DFT results

Calculations on Ta (P6/mmm) with r2SCAN yield a net moment of 0.00 μB/atom. Calculations on Rb3KLi2Fe2F12 (Pn-3m) with r2SCAN (remark: the magnetic order is undecided) yield a net moment of 0.00 μB/atom. With PBEsol, we obtain for Co1 Ni1 Si2 Y1 (I$\bar{4}$m2) (remark: the magnetic order is undecided) a net moment of 0.17 μB/atom. With r2SCAN, we obtain for Au1 Li1 Zn2 (Fm$\bar{3}$m) a net moment of 0.00 μB/atom. With r2SCAN, we obtain for O6 Rh1 Sc1 Sr3 (R$\bar{3}$c) a net moment of 0.00 μB/atom. Calculations on Ag1 Li1 Rh2 Sn2 Zr2 (R3m) with r²SCAN+rVV10 yield a net moment of 0.00 μB/atom. With HSE06, we obtain for Lu2 O7 Si2 (P4$_1$2$_1$2) a net moment of 0.00 μB/atom. With HSEsol, we obtain for LaZn3As3 (Pnma) a net moment of 0.00 μB/atom. Calculations on Al1 La2 O6 Sc1 (P2$_1$/c) with HSE06 yield a net moment of 0.00 μB/atom. Calculations on Al1 Ge1 Y1 (Cmcm) with r2SCAN yield a net moment of 0.00 μB/atom. Calculations on As1 Sb1 (P6$_3$mc) with r²SCAN+D4 yield a net moment of 0.00 μB/atom. Calculations on ordered Ga$_{0.75}$Al$_{1.25}$O$_3$ (Cm) with HSE06 yield a net moment of 0.00 μB/atom. With r²SCAN+rVV10, we obtain for NaDy2NbO6 (P21/c) (remark: 4f moments left out) a net moment of 0.00 μB/atom. With r2SCAN, we obtain for Al1 La3 S7 Sc1 (P6$_3$) (remark: the magnetic order is undecided) a net moment of 0.05 μB/atom. With r2SCAN, we obtain for Na2TiMoO6 (R3) a net moment of 0.00 μB/atom. With r2SCAN, we obtain for pyrochlore Lu$_2$Sn$_2$O$_7$ a net moment of 0.00 μB/atom. With r2SCAN, we obtain for B1 Be3 Ni2 (R$\bar{3}$m) a net moment of 0.00 μB/atom. With r2SCAN, we obtain for Co1 Fe6 (R$\bar{3}$m) a net moment of 2.50 μB/atom. Calculations on ordered In$_{0.75}$Ga$_{0.25}$N (Pmn2$_1$) with r²SCAN+rVV10 yield a net moment of 0.00 μB/atom. Calculations on ordered CsBa$_{0.25}$Sr$_{0.75}$AsO$_3$ (P3) with r2SCAN yield a net moment of 0.00 μB/atom. Calculations on Cd3 In1 Se4 (I$\bar{4}$2m) with r2SCAN yield a net moment of 0.00 μB/atom. With r²SCAN+rVV10, we obtain for N5 Sc3 Zr2 (I4/mmm) a net moment of 0.00 μB/atom. With r2SCAN, we obtain for Bi2 O5 Te1 (Cm) a net moment of 0.00 μB/atom. With r2SCAN, we obtain for As2 Cu1 Nb1 Si2 Zr1 (P4/nmm) a net moment of 0.00 μB/atom.